Calculated properties

Cr2Pt3 [I4/mmm] by SevenNet-l3i5 (machine-learned potential) (remark: without LO-TO splitting) -> highest phonon wavenumber at q = 0 (without LO–TO splitting) 297 1/cm
hcp Cu [P63/mmc] by DFT-r2SCAN (remark: without LO-TO splitting) -> highest phonon wavenumber at q = 0 (without LO–TO splitting) 255 1/cm